alpha-quartz SiO₂, substitutional Ga impurity at the Si site neighboring a substitutional C impurity at the O site (Ga_Si–C_O), charge -1, C1 symmetry / PBEsol at r²SCAN's lattice / bond length C-Si (at the defect): 1.783 Å